Calculated properties

amorphous Ga-Zn oxide (Ga:Zn = 2:1), O atom (bonded to 2 Ga and 1 Zn at 1.83 to 1.95 Å), defect-free, quenched sample 2
functional: HSE06 on r2SCAN geometries
remark: such values missed their lab check; a learned potential made the glass
oxygen-17 quadrupolar coupling C_Q: 4.94 MHz

the gas-phase dissociative electron attachment e⁻ + GeH2(NH2) → GeH2 + NH2⁻
functional: r2SCAN-D4//ωB97X-D3(BJ)
remark: not checked against measurements
thermochemical threshold at 0 K: 2.11 eV

hydroxylated monoclinic HfO2(-111), with 2.3 terminal OH and 2.3 bridging OH per nm², reaction MoO2Cl2 → MoO2Cl* + Cl*, 1.31 nm² cell
functional: r2SCAN+rVV10
remark: other bonds change too
length of the new Mo-O bond in the product: 1.88 Å
length of the new Cl-Hf bond in the product: 2.48 Å

single gas-phase pair of neutral Co and Br atoms, lowest-energy state found, zero impact parameter, as a function of c.m. collision energy
functional: scalar-relativistic ωB97M-V
remark: not checked against measurements
distance of closest approach at 1 eV: 1.688 Å
distance of closest approach at 3 eV: 1.617 Å
distance of closest approach at 10 eV: 1.462 Å
distance of closest approach at 30 eV: 1.255 Å
distance of closest approach at 100 eV: 1.006 Å
distance of closest approach at 300 eV: 0.794 Å

the gas-phase dissociation Si(CH2Ph)F3 → Si(CH2Ph)F2 + F
functional: ωB97M-V//ωB97X-D3(BJ)
remark: not checked against measurements
bond dissociation energy (BDE) at 0 K: 7.03 eV

the gas-phase dissociative ionization e⁻ + AlCl3(thf) → AlCl3 + THF⁺ + 2 e⁻, thf: tetrahydrofuran
functional: PBE0-D3(BJ)//ωB97X-D3(BJ)
remark: not checked against measurements
thermochemical threshold at 0 K: 10.61 eV

V_O with added Cl near the a-Al2O3/a-InGa3Zn2O8 interface, 0.7 Å from interface 1 on the amorphous Al2O3 side
functional: HISS
remark: one site in one model; shallow levels aren't counted
charge state stable throughout the band gap of amorphous InGa3Zn2O8: 1 e

Al-terminated CsCl-type NiAl(100) with 16.0 O atoms per nm², deposited at random and annealed, 2-sample average, 131 Å² lateral cell
functional: DFT-r2SCAN
remark: not checked against measurements
share of surface-reflected electrons that conserve k∥: 0.42
interband reflection probability of electrons: 0.11

the gas-phase reaction CH3NHCN → CH2NCN + H2
functional: CCSD(T)//PBE0-D3(BJ)
remark: the same calculation in ωB97M-V missed its lab check on main-group barriers
activation enthalpy of an individual reaction step at 298 K: 399.3 kJ mol⁻¹

acid hydrolysis of the Si–N bond in the silicon nitride cluster model Si(NH2)2F-NHSiH3 by H3O⁺ in aqueous solution, 4 additional explicit water molecules, 1 M etchant, associative mechanism
functional: LC-ωPBE-D3(BJ)/SMD//B3LYP-D4
remark: this method missed its lab check; a structure keeps a stray imaginary mode
ΔG(IM2) relative to isolated reactants (adduct, T = 25 °C): -26.9 kJ mol⁻¹

single gas-phase pair of neutral Cu and W atoms, lowest potential curve found, separated-atom asymptote set to zero
functional: scalar-relativistic CCSD(T)
remark: not checked against measurements; lacks spin-orbit coupling, which matters here
interaction energy at a separation of 1.1 Å: 88.79 eV
interaction energy at a separation of 1.2 Å: 54.44 eV
interaction energy at a separation of 1.3 Å: 33.50 eV
interaction energy at a separation of 1.4 Å: 20.61 eV
interaction energy at a separation of 1.5 Å: 12.54 eV
interaction energy at a separation of 1.6 Å: 7.366 eV

vacant O site in amorphous In–Zn oxide (In:Zn = 1:3), mean across sites
functional: HSE06 (relaxed in HSE06)
remark: a learned potential made the glass; not checked against measurements; the RPA puts such levels lower in energy; leaves out sites that trap nothing, so probably too deep for the whole film; some of its traps are shallow in r2SCAN, and may ionise in a larger cell
transition level ε(0/2+) measured down from the CBM: -0.28 eV
trap depth below EC of the (+2/0) level, after any downhill migration hop in each charge state: -0.39 eV
ε(+2/0) referenced downward from E_CBM, both charge states constrained to one site: -0.12 eV

gas-phase dissociation Al(O2CH)3⁺ (rearranged) → Al(O2CH)2⁺ + O2CH
functional: ωB97M-V//ωB97X-D3(BJ)
remark: not checked against measurements
ΔE of dissociation at 0 K: 1.74 eV

Br/Cu(110) with 2.8 Br atoms nm⁻² adsorbed on the originally clean surface, periodic surface cell, 0.72 nm² in area
functional: r2SCAN+rVV10
remark: from a provisional projection
ICOHP(Br-Cu), mean for added Br bonded to 2 Cu: -1.76 eV
avg. Br-Cu bond order from ICOBI, added Br on 2 Cu: 0.27

gas-phase reaction SeCl(SH) → SeCl + SH
functional: a collision-limit estimate on r2SCAN-D4//PBE0-D3(BJ)
remark: not checked against measurements
log10 of an upper bound on the high-pressure rate constant in s⁻¹ at 200 °C: -9.8
log10 of an upper bound on the high-pressure rate constant in s⁻¹ at 300 °C: -5.2
log10 of an upper bound on the high-pressure rate constant in s⁻¹ at 400 °C: -2.0

rutile (TiO2), Zr-on-Ti substitution, charge 0, atom: Ti with 6 O at 1.92 to 1.99 Å, 3.0 Å from the defect
functional: PBEsol ΔSCF on r2SCAN geometries
remark: such values missed their lab check, which had only other elements
Ti 2p core-level shift relative to the perfect crystal: -0.09 eV

Ca adatom on the terminating Al layer of the I4/mmm Al4Ca(112) slab, bulk-terminated, minimum-surface-energy termination
functional: DFT-r2SCAN
remark: not checked against measurements
effective formation energy for the stoichiometric composition of the bulk at 300 °C, relative to that bulk: 0.98 eV

gas-phase dissociative electron attachment e⁻ + Mg(vinyl)Cl → Mg(vinyl) + Cl⁻
functional: r2SCAN-D4//ωB97X-D3(BJ)
remark: not checked against measurements
thermochemical threshold at 0 K: 1.25 eV

pristine NiSi(010) in the Pnma setting with b as the smallest lattice parameter, O atom (bonded to H and C, and to Si of the surface; donating an H bond to O) of intact adsorbed hexafluoroacetylacetone (enol), surface concentration Γ = 0.89 nm⁻²
functional: PBEsol ΔSCF on r2SCAN+rVV10 geometries
remark: its lab check passed, but had no case like this; the thin slab distorts; the surface is metastable, as it has a lower form
O 1s core-electron binding energy (CEBE) from EF on a scale anchored to one measured line: 533.72 eV

B2 PdAl [Pm-3m], monocrystalline, zero surface specularity, mean over crystallographic orientations
functional: PBEsol + a Boltzmann size-effect model
remark: not checked against measurements; its bulk resistivity comes from a calculation that missed its lab check
thin-film resistivity at 295 K and 5 nm thickness: 16.1 uOhm cm
thin-film resistivity at 295 K and 10 nm thickness: 12.2 uOhm cm
thin-film resistivity at 295 K and 20 nm thickness: 9.97 uOhm cm
thin-film resistivity at 295 K and 50 nm thickness: 8.56 uOhm cm

B1 MgO, P-on-O substitution, charge-state-specific ground-state geometry
functional: DD-r2SCAN
remark: not checked against measurements
relaxation volume ΔV_rel of the 0 charge state: 20.5 Å^3

amorphous InGaZnO4 of low density (5.24 g/cm³), In atom (bonded to 4 O; to 5 O without the defect; 2.54 Å from the defect) at an O vacancy (charge +2; the missing O was bonded to 1 In, 1 Ga and 1 Zn; nearest metals In at 2.5 Å, Zn at 2.7 Å, Ga at 2.8 Å, Zn at 3.0 Å and In at 3.1 Å)
functional: DFT-r2SCAN
remark: not checked against measurements; a learned potential made the glass; without the cell's charged background, about 0.2 eV higher per unit of positive charge; with the core hole its sign may differ
In 1s BE shift (initial state only) vs. mean In BE of the defect-free film: 0.99 eV
ΔEB(In 1s, initial state) with respect to the same site in the defect-free cell: 0.41 eV

amorphous SiO2 structure of typical density obtained via bond-switching moves, one CO molecule, lowest-energy interstitial site of one cell, centre 3 Å from the nearest pristine host atom, shortest contact with the host C···O 2.97 Å
functional: PBE0-D3(BJ) on r2SCAN+rVV10 geometries
remark: not checked against measurements; the glass is a bond-switching model
solution energy (relative to the free gas, negative if bound): -0.32 eV

Langmuir–Hinshelwood step WF6* + BH2* → WF5* + BH2F* on W(110)
functional: optB88-vdW//rev-vdW-DF2
remark: the same calculation in rev-vdW-DF2 missed its lab check; an adsorbed state has a lower form, perhaps behind a barrier; the path may rise further; only an estimate, as no saddle converged; further bonds break past the saddle
barrier height from the separately adsorbed reactants: 0.36 eV

the aqueous equilibrium [MoO2F2(H2O)2] + HF ⇌ [MoOF3(OH)(H2O)] + H2O
functional: PBE0-D3(BJ)/SMD//B3LYP-D4 with 12 explicit outer waters
remark: not checked against measurements, and ωB97M-V/SMD's mean absolute error on binding constants is 1.8 log units; a species often fell apart among outer waters
logarithm of the equilibrium constant (log_10 K) at 25 °C: -7.6

Al in place of Ta in the a-HfO2 stack between TaN(001) electrodes, with an added 4.8 O/nm², outermost electrode layer at interface 1, site coordinated by 5 N + 1 O, 8.0×10¹³ cm⁻²
functional: DFT-r2SCAN
remark: one site in one model; not checked against measurements
formation energy at the electrode's Fermi level (against fcc Al and bcc Ta): -0.36 eV

single gas-phase pair of neutral F and Zr atoms, lowest potential curve found, separated-atom asymptote set to zero
functional: scalar-relativistic LDA
remark: not checked against measurements
interaction energy at a separation of 0.15 Å: 11779.1 eV
interaction energy at a separation of 0.2 Å: 6913.7 eV
interaction energy at a separation of 0.25 Å: 4347.3 eV
interaction energy at a separation of 0.3 Å: 2843.3 eV
interaction energy at a separation of 0.35 Å: 1931.1 eV
interaction energy at a separation of 0.4 Å: 1360.6 eV

Ca-Hf co-doped wurtzite Al0.67Sc0.33N with 2.08% Ca and 2.08% Hf on the cation sites, zero external stress, random alloy modelled by one Al30Sc16HfCaN48 SQS, no domain walls
functional: DFT-HSE06
remark: the same calculation in r2SCAN+rVV10 missed its lab check
piezoelectric strain constant d33: 25.1 pm/V
piezoelectric strain constant d31: -9.0 pm/V
piezoelectric strain constant d15: -2.3 pm/V
d33,f piezo coefficient of a clamped thin film (c-axis direction): 13.08 pm/V

single gas-phase pair of neutral O and W atoms, lowest-energy spin-unrestricted solution found
functional: scalar-relativistic r2SCAN
2M_S at R = 0.5 Å: 0.00
2M_S at R = 0.6 Å: 0.00
2M_S at R = 0.7 Å: 0.00
2M_S at R = 0.8 Å: 2
2M_S at R = 0.9 Å: 2

orthorhombic TiSi2 [Fddd], argon displaced off-center from the titanium lattice site, a shortest, b intermediate, c longest
functional: RPBE + defect scattering theory
remark: not checked against measurements; a host atom left its site as it relaxed
isotropic average of the dilute-limit defect resistivity per at.%: 39.8 μΩ cm per at.%

clean (100)-oriented TiN surface, butylphosphonic acid adsorbed, 1.16 nm² of surface per supercell
functional: transition-state theory on rev-vdW-DF2//r2SCAN+rVV10
remark: not checked against measurements; the adsorbed molecule has all but reacted
Arrhenius desorption activation energy of the intact molecule at 250 °C: 1.36 eV
150 °C rate constant for desorption as the intact molecule, as log10(k/s⁻¹): 4.8
250 °C rate constant for desorption as the intact molecule, as log10(k/s⁻¹): 7.9
350 °C rate constant for desorption as the intact molecule, as log10(k/s⁻¹): 10.0
450 °C rate constant for desorption as the intact molecule, as log10(k/s⁻¹): 11.4

Al(CH3)3 on the Al-terminated CuAl2(001) slab (θ phase, initial Cl adatom density 5.5 per nm²), slab area 1.46 × 10⁻¹⁴ cm² per cell
functional: RPBE//rev-vdW-DF2
remark: the same calculation in rev-vdW-DF2 missed its lab check on clean surfaces; the surface itself rearranges; the layer rearranges into a higher form than its reference, and a lower one may exist; it binds differently on the clean surface
change in adsorbate binding energy from the clean surface (positive = weakened, negative = strengthened): 0.27 eV